DFT results

formula  system  method  remark  result
H₃PO₄-induced splitting of Ga(OH)₂(H₂O)-AsH₂ (GaAs model cluster) at its Ga–As bond under aqueous conditions  3 additional explicit H₂O, etchant at 1 mol L⁻¹, path starting with binding of the new group at the metal center  PBE0-D3(BJ)/SMD//B3LYP-D4  this method missed its lab check; in ωB97M-V/SMD it lies below a neighboring minimum, so is no barrier from that side; includes the metal's uptake of water; the metal may hold too few waters  G(TS3, Ga-As breaking) − ΣG(isolated reactants) at 25 °C -2.6 kJ/mol
aqueous-phase Ge–Ge cleavage reaction of GeH₂(OH)-GeH₃ (a cluster model for Ge) with HF  associative attack at 1 molar etchant, with 3 more water molecules included explicitly  r²SCAN-D4/SMD//B3LYP-D4  this method missed its lab check; in ωB97M-V/SMD it lies below a neighboring minimum, so is no barrier from that side  Gibbs energy ΔG of transition state 3 (involving 2 hydrogen transfers) at 25 °C referenced to the reactants at infinite separation 124.5 kJ/mol
the aqueous cleavage of the Si-N bond of Si(NH2)F2-N(SiH3)2 (a cluster model of silicon nitride) by F⁻  3 further explicit waters, etchant at 1 mol/L, associative path  DLPNO-CCSD(T)/CBS//B3LYP-D4 plus ωB97M-V/SMD solvation  this method missed its lab check; in ωB97M-V/SMD it lies below a neighboring minimum, so is no barrier from that side  TS3 free energy referenced to the free reactants (H transfer, 25 °C) 26.1 kJ/mol
Si(CH₃)(OH)₂–OSi(OH)₃ + HF·H₃O⁺ (aqueous Si–O cleavage, low-k OSG cluster model)  microsolvated by 3 additional H2O, c(preassociated etchant) = 1 mol/L, associative path  PBE0-D3(BJ)/SMD//B3LYP-D4  this method missed its lab check; in ωB97M-V/SMD it lies below a neighboring minimum, so is no barrier from that side  TS3 free energy referenced to the free reactants (H transfer, 25 °C) 45.2 kJ/mol
the aqueous cleavage of the Si-N bond of Si(OH)3-NHSiH3 (a cluster model of silicon nitride) by F⁻ with NH4⁺  3 further explicit waters, etchant at 1 mol/L, its parts already together, associative path  r²SCAN-D4/SMD//B3LYP-D4  this method missed its lab check; in ωB97M-V/SMD it lies below a neighboring minimum, so is no barrier from that side  G_rel of the 3rd TS (Si–N bond scission with H transfer, T = 25 °C, zero at isolated reactants) 9.5 kJ/mol
the aqueous cleavage of the Si-N bond of Si(SiH3)(NH2)2-NHSiH3 (a cluster model of silicon-rich nitride) by F⁻  3 further explicit waters, etchant at 1 mol/L, associative path  ωB97M-V/SMD//B3LYP-D4  this method missed its lab check; the vibrations don't confirm a saddle  G(TS3, Si-N breaking) − ΣG(isolated reactants) at 25 °C 76.7 kJ/mol
Y–O bond cleavage by F⁻ in the yttrium silicate cluster model Y(OH)₂(H₂O)-OSi(OH)₃ in aqueous solution  3 additional explicit H₂O, etchant at 1 mol L⁻¹, path starting with binding of the new group at the metal center  PBE0-D3(BJ)/SMD//B3LYP-D4  this method missed its lab check; in ωB97M-V/SMD it lies below a neighboring minimum, so is no barrier from that side; the vibrations don't confirm a saddle; includes the metal's uptake of water; the metal may hold too few waters; forms with a further bridge, which can be much lower, were left out  G(TS3, Y-O breaking) − ΣG(isolated reactants) at 25 °C -16.2 kJ/mol
aqueous Si etch reaction in which water assisted by NH2(CH2)2NH2 splits the Si-Si bond of the model cluster Si(OH)₃-SiH₃  associative attack at 1 molar etchant, with 3 more water molecules included explicitly  LC-ωPBE-D3(BJ)/SMD//B3LYP-D4  this method missed its lab check; a structure keeps a stray imaginary mode  TS3 free energy referenced to the free reactants (H transfer, 25 °C) 20.7 kJ/mol
H₃O⁺-assisted cleavage of the Si–O bond by H₃PO₄ in water for the Si(OSiH₃)₂(OH)-OSiH₃ cluster model of SiO₂  microsolvated by 3 additional H2O, c(preassociated etchant) = 1 mol/L, associative path  PBE0-D3(BJ)/SMD//B3LYP-D4  this method missed its lab check; in ωB97M-V/SMD it lies below a neighboring minimum, so is no barrier from that side  G(TS3, Si-O breaking) − ΣG(isolated reactants) at 25 °C 63.9 kJ/mol
SiH₂(SiH₃)-SiH₃ + HO₂⁻ (aqueous Si–Si cleavage, O–O bond retained, Si cluster model)  associative attack at 1 molar etchant, with 3 more water molecules included explicitly  r²SCAN-D4/SMD//B3LYP-D4  this method missed its lab check; in ωB97M-V/SMD it lies below a neighboring minimum, so is no barrier from that side  TS3 free energy referenced to the free reactants (H transfer, 25 °C) 49.0 kJ/mol
the aqueous cleavage of the Si-O bond of SiH2(OSiH3)-OSiH3 (a cluster model of hydrogen silsesquioxane) by water  3 further explicit waters, in pure water, associative path  PBE0-D3(BJ)/SMD//B3LYP-D4  this method missed its lab check; in ωB97M-V/SMD it lies below a neighboring minimum, so is no barrier from that side  G_rel of the 3rd TS (Si–O bond scission with H transfer, T = 25 °C, zero at isolated reactants) 62.2 kJ/mol
reaction in water of the HF₂⁻ anion with the silicon nitride model compound Si(NHSiH₃)₂(NH₂)-NHSiH₃ to break the Si–N bond  associative attack at 1 molar etchant, with 3 more water molecules included explicitly  ωB97M-V/C-PCM//B3LYP-D4  this method missed its lab check; in ωB97M-V/SMD it lies below a neighboring minimum, so is no barrier from that side  TS3 free energy referenced to the free reactants (H transfer, 25 °C) 53.9 kJ/mol